DFT results

Q: What does r2SCAN+rVV10//rev-vdW-DF2 give for CH3OH adsorbed on Ru(0001) precovered with 1.9 (Cp) per nm² (1.59 nm² cell) (remark: the same calculation in rev-vdW-DF2 missed its lab check on clean surfaces; the clean surface's cell may differ in width)?
A: The change in adsorption energy relative to the clean surface (positive = weaker binding) is 0.16 eV.